First-principles data

Compound  System  Theory  Remark  ΔE_ads of the pre-reaction complex (negative when bound) [eV]
α-cristobalite SiO2(101) with a single-silanol surface concentration of 4.9 × 10¹⁴ cm⁻²  reaction Mg-O-H* + SiMe3(NMe2) → Mg-O-SiMe3* + HNMe2 (next cycle's ligand exchange; following O-H* + MgCp2 → O-Mg(C5H5)* + CpH and then O-Mg(C5H5)* + H2O → O-Mg(OH)* + CpH; the grafted Mg is bonded to two O and one OH of the surface), 1.63 nm² cell  r2SCAN+rVV10  not checked against measurements; the reference surface relaxed to a lower form; the starting fragment isn't quite the equation's  -1.05